First-principles data

crystal  symmetry  method  calculated SOC-corrected band gap [eV]
orthorhombic Au$_3$NiY$_4$  Pmm2  DFT-r2SCAN  0.00
Rh2SnTe  P21/c  DFT-HSE06  0.00
tetragonal Au$_2$PtSc  P4mm  DFT-r2SCAN  0.00
rhombohedral Ba$_8$PdPt$_3$  R$\bar{3}$m  r2SCAN+rVV10  0.00
monoclinic Ca$_2$Ge$_3$InIr$_2$  Cm  DFT-r2SCAN  0.00
orthorhombic NbNiSb  Pnma  DFT-HSE06  0.00
orthorhombic LiS$_3$TeTl  Cmcm  DFT-HSE06  0.00
tetragonal HfNi$_2$Ti$_2$  P4/mbm  DFT-r2SCAN  0.00